clean ZrN(100), etch step *NH2 + *NH → *N + NH3(g) (NH3 forming from NH2 and a neighbouring NH; once the site has reacted with 3 HF), 1.36 nm² supercell; r2SCAN+rVV10 (remark: its electronic state is in doubt; the saddle covers only a later part of the step); N-H distance at the transition state (a bond that the reaction forms): 1.43 Å; N-H distance at the transition state (a bond that the reaction breaks): 1.22 Å; N-Zr distance at the transition state (a bond that the reaction breaks, shorter of two): 2.21 Å; N-Zr distance at the transition state (a bond that the reaction breaks, longer of two): 3.28 Å; lower bound on the transition state's imaginary frequency: 1107 cm-1